crystal & case & method & remark & result \\
\hline
heavily doped InAs (F-43m) with 3.12% substitution of In by Al ([Al] = 5.6×10²⁰ cm⁻³) & periodic array of neutral dopants, at the undoped r2SCAN+rVV10 lattice, no spin-orbit coupling & TASK on r2SCAN geometries & not checked against measurements & ratio of free-carrier concentration in the host bands to dopant concentration 0.00 \\
cubic SrTiO3 (Pm-3m) with Zr on 12.5% of the Ti sites (2.1×10²¹ cm⁻³) & periodic array of neutral dopants, at the undoped r2SCAN lattice, no spin-orbit coupling & r2SCAN meta-GGA & not checked against measurements; forms that distort the whole host were lower & ratio of free-carrier concentration in the host bands to dopant concentration 0.00 \\
2H-WSe2 (P63/mmc) with S on 1% of the Se sites (3.2×10²⁰ cm⁻³) & bulk layered crystal, periodic array of neutral dopants, at the undoped r2SCAN+rVV10 lattice, no spin-orbit coupling & TASK on r2SCAN+rVV10 geometries & not checked against measurements & ratio of free-carrier concentration in the host bands to dopant concentration 0.00 \\
GaSb (F-43m) with P on 3.12% of the Sb sites (5.5×10²⁰ cm⁻³) & periodic array of neutral dopants, at the undoped r2SCAN+rVV10 lattice, no spin-orbit coupling & LAK on r2SCAN geometries & not checked against measurements & ratio of free-carrier concentration in the host bands to dopant concentration 0.00 \\
Ge-substituted InAlP$_{2}$ (P-4m2, 6.25% of In atoms replaced, dopant density 6.8×10²⁰ cm⁻³) & ordered alloy, periodic array of neutral dopants, at the undoped r2SCAN lattice, no spin-orbit coupling & r2SCAN meta-GGA & not checked against measurements; one dopant per cell can't show mixed charge states & ratio of free-carrier concentration in the host bands to dopant concentration 0.00 \\
2H-MoSe$_{2}$ (P63/mmc) with a substitutional O_Se density of 6.7×10²⁰ cm⁻³ (2.08% of the Se sublattice) & bulk layered crystal, periodic array of neutral dopants, at the undoped r2SCAN+rVV10 lattice, no spin-orbit coupling & r2SCAN on r2SCAN+rVV10 geometries & not checked against measurements & ratio of free-carrier concentration in the host bands to dopant concentration 0.00 \\
MgZnO$_{2}$ in space group Pmc2₁ doped to 1.3×10²¹ cm⁻³ with Ge on the Zn sublattice (6.25% of sites) & ordered alloy, periodic array of neutral dopants, at the undoped r2SCAN lattice, site symmetry m, no spin-orbit coupling & TASK on r2SCAN geometries & not checked against measurements; another form is close in energy, and other methods may prefer it; one dopant per cell can't show mixed charge states & ratio of free-carrier concentration in the host bands to dopant concentration 0.00 \\
R3m-phase InGaZnO$_{4}$ doped on the Ga site at Te/(Te + Ga) = 11.1 at.% (1.4×10²¹ Te atoms/cm³) & crystal with Ga and Zn in separate layers, periodic array of neutral dopants, at the undoped r2SCAN lattice, site symmetry m, no spin-orbit coupling & TASK on r2SCAN geometries & not checked against measurements; another form is close in energy, and other methods may prefer it; one dopant per cell can't show mixed charge states & ratio of free-carrier concentration in the host bands to dopant concentration 0.00 \\
β-Ga2O3 (C2/m) with P on 4.17% of the Ga sites (1.6×10²¹ cm⁻³) & periodic array of neutral dopants, site beside 4 O, at the undoped r2SCAN lattice, site symmetry m, no spin-orbit coupling & TASK on r2SCAN geometries & not checked against measurements; another form is close in energy, and other methods may prefer it; one dopant per cell can't show mixed charge states & ratio of free-carrier concentration in the host bands to dopant concentration 0.00 \\
2H-WS$_{2}$ (P63/mmc) with a substitutional Se_S density of 3.7×10²⁰ cm⁻³ (1% of the S sublattice) & bulk layered crystal, periodic array of neutral dopants, at the undoped r2SCAN+rVV10 lattice, no spin-orbit coupling & TASK on r2SCAN+rVV10 geometries & not checked against measurements & ratio of free-carrier concentration in the host bands to dopant concentration 0.00 \\
Se-doped 4H-SiC (P6₃mc, 1.3×10²¹ cm⁻³, 2.78% of C sites substituted) & periodic array of neutral dopants, site beside 4 Si (hexagonal), at the undoped r2SCAN lattice, site symmetry m, no spin-orbit coupling & LAK on r2SCAN geometries & not checked against measurements; another form is close in energy, and other methods may prefer it; one dopant per cell can't show mixed charge states & ratio of free-carrier concentration in the host bands to dopant concentration 0.00 \\
heavily doped BP (F-43m) with 1.56% substitution of P by O ([O] = 6.7×10²⁰ cm⁻³) & periodic array of neutral dopants, at the undoped r2SCAN lattice, site symmetry 3m, no spin-orbit coupling & TASK on r2SCAN geometries & not checked against measurements; one dopant per cell can't show mixed charge states & ratio of free-carrier concentration in the host bands to dopant concentration 0.00 \\
B-doped GaN (P63mc, 6.25% of Ga sites substituted, 2.7×10²¹ cm⁻³) & periodic array of neutral dopants, at the undoped r2SCAN lattice, no spin-orbit coupling & r2SCAN meta-GGA & not checked against measurements & ratio of free-carrier concentration in the host bands to dopant concentration 0.00 \\
2H-MoTe$_{2}$ (P63/mmc) with a substitutional W_Mo density of 5.4×10²⁰ cm⁻³ (4.17% of the Mo sublattice) & bulk layered crystal, periodic array of neutral dopants, at the undoped r2SCAN+rVV10 lattice, no spin-orbit coupling & HSE06 on r2SCAN+rVV10 geometries & not checked against measurements & ratio of free-carrier concentration in the host bands to dopant concentration 0.00; calculated intrinsic band gap of the host material 1.180 eV; energy separation of filled and empty bands in the doped crystal at the calculated k-points 1.184 eV \\
2H-WS$_{2}$ (P63/mmc) with a substitutional Mo_W density of 7.7×10²⁰ cm⁻³ (4.17% of the W sublattice) & bulk layered crystal, periodic array of neutral dopants, at the undoped r2SCAN+rVV10 lattice, no spin-orbit coupling & TASK on r2SCAN+rVV10 geometries & not checked against measurements & ratio of free-carrier concentration in the host bands to dopant concentration 0.00 \\
Ga-doped AlN (P63mc, 2.78% of Al sites substituted, 1.3×10²¹ cm⁻³) & periodic array of neutral dopants, at the undoped r2SCAN lattice, no spin-orbit coupling & TASK on r2SCAN geometries & not checked against measurements & ratio of free-carrier concentration in the host bands to dopant concentration 0.00 \\
heavily magnesium-doped 4H-SiC (P6_3mc) with 1.56% silicon-site substitution (7.6×10²⁰ cm⁻³) & periodic array of neutral dopants, site beside 4 C (quasi-cubic), at the undoped r2SCAN lattice, site symmetry 3m, no spin-orbit coupling & TASK on r2SCAN geometries & not checked against measurements; another form is close in energy, and other methods may prefer it; one dopant per cell can't show mixed charge states & ratio of free-carrier concentration in the host bands to dopant concentration 0.00 \\
2H-WS$_{2}$ (P63/mmc) with a substitutional Hf_W density of 7.7×10²⁰ cm⁻³ (4.17% of the W sublattice) & bulk layered crystal, periodic array of neutral dopants, at the undoped r2SCAN+rVV10 lattice, no spin-orbit coupling & HSE06 on r2SCAN+rVV10 geometries & not checked against measurements; one dopant per cell can't show mixed charge states & ratio of free-carrier concentration in the host bands to dopant concentration 0.00 \\
MgZnO2 (Pmc21) with W on 12.5% of the Zn sites (2.6×10²¹ cm⁻³) & ordered alloy, periodic array of neutral dopants, at the undoped r2SCAN lattice, site symmetry m, no spin-orbit coupling & r2SCAN meta-GGA & not checked against measurements; the host is distorted throughout the cell; another form is close in energy, and other methods may prefer it; one dopant per cell can't show mixed charge states & ratio of free-carrier concentration in the host bands to dopant concentration 0.00 \\
boron-doped In$_{2}$O$_{3}$ (Ia-3) with [B_In] = 1.9×10²¹ cm⁻³ (6.25% of that sublattice) & periodic array of neutral dopants, site beside 6 O, at the undoped r2SCAN lattice, site symmetry 1, no spin-orbit coupling & TASK on r2SCAN geometries & not checked against measurements; another form is close in energy, and other methods may prefer it & ratio of free-carrier concentration in the host bands to dopant concentration 0.00 \\
C-doped cubic BN (F-43m) with 3.12% of the B sites substituted (2.7×10²¹ cm⁻³) & periodic array of neutral dopants, at the undoped r2SCAN lattice, site symmetry 3m, no spin-orbit coupling & r2SCAN meta-GGA & not checked against measurements; one dopant per cell can't show mixed charge states & ratio of free-carrier concentration in the host bands to dopant concentration 0.00 \\
Bi-doped AlN (P63mc, 2.78% of N sites substituted, 1.3×10²¹ cm⁻³) & periodic array of neutral dopants, at the undoped r2SCAN lattice, no spin-orbit coupling & TASK on r2SCAN geometries & not checked against measurements & ratio of free-carrier concentration in the host bands to dopant concentration 0.00 \\
Si (Fd-3m) with O on 0.781% of the Si sites (3.9×10²⁰ cm⁻³) & periodic array of neutral dopants, at the undoped r2SCAN lattice, site symmetry mm2, no spin-orbit coupling & LAK on r2SCAN geometries & not checked against measurements; one dopant per cell can't show mixed charge states & ratio of free-carrier concentration in the host bands to dopant concentration 0.00 \\
As-doped AlN (P63mc, 2.78% of N sites substituted, 1.3×10²¹ cm⁻³) & periodic array of neutral dopants, at the undoped r2SCAN lattice, no spin-orbit coupling & r2SCAN meta-GGA & not checked against measurements & ratio of free-carrier concentration in the host bands to dopant concentration 0.00 \\